crystal & symmetry & case & theory & strain energy per atom [meV atom⁻¹] & uniaxial stress σ (positive in tension) [GPa] \\
\hline
15R-SiC & - & ε_[11$\bar{2}$0] = +0.8%, uniaxial & Tersoff (force field) & 0.922 & 3.571 \\
FrTl2NbS4 & I-42m & +0.8% uniaxial strain along [110] & DFT-PBEsol & -0.005 & 0.007 \\